O-vacancy defect near the interface of an amorphous SiO2 film on amorphous InGaZnO4 (model #2), 1.8 Å into the amorphous SiO2 from interface 1, total charge 0, reaction: Si-Si + HF → Si-F + H-Si by HSE (remark: one path at one site in one model; may include a change elsewhere in the stack; not checked against measurements) → E_TS − E(site⁰) − E(HF, gas) 0.93 eV, relative energy of the final state (zero: separated neutral site and HF gas molecule) -2.86 eV